Simulation summary

Task: estimate the r2SCAN meta-GGA result for IrRuMg2O6 in R3.
Answer: incompressibility 211 GPa

Q: What does HSEsol give for TmTh2Pt2AgSn3 in P3m1?
A: The atomic volume is 25 Å³/atom.